Simulation summary

TlAgB2F8 (R-3, rhombohedral); DFT (r2SCAN); mean net atomic charge of Tl from Bader analysis: 0.94 e; mean net atomic charge of Ag from Bader analysis: 0.86 e; mean net atomic charge of B from Bader analysis: 2.52 e; mean net atomic charge of F from Bader analysis: -0.85 e